[r2SCAN+U+rVV10] CrVF7 (space group C222_1): formation energy = -2.98 eV/atom
[DFT (r2SCAN)] W3Ni (space group P4/mmm): calculated band gap = 0.00 eV